Simulation summary

formula & symmetry & case & functional & result \\
\hline
CuAu-ordered GaSb$_{0.5}$As$_{0.5}$ & P$\bar{4}$m2 & +1.5% biaxial strain in the (100) plane & PET-OMAD-S+D3(BJ) (machine-learned potential) & frequency of the lowest Γ-point optical mode (negative values denote imaginary frequencies) 65.05 cm⁻¹ \\
rhombohedral Cu$_{3}$NbSSe$_{3}$ & R3m & +2% biaxial strain in the (11-20) plane & PBE+D3(BJ)-ATM & electron effective mass 1.11 m0 \\
monoclinic hafnium zirconium nitride (Hf$_{2}$Zr$_{5}$N$_{7}$) & C2/m & C2/m order with 38% unlike pairs & DFT (r2SCAN) & density of states within about 0.4 eV of the Fermi energy 0.308 states/eV per atom \\
wurtzite Si$_{0.5}$Ge$_{0.5}$ & - & - & DFT (LDA) & G$_{VRH}$ 58.28 GPa; aggregate Young's modulus Y (VRH) 142.6 GPa; energy per atom referenced to the P3m1 structure 13.36 meV/atom \\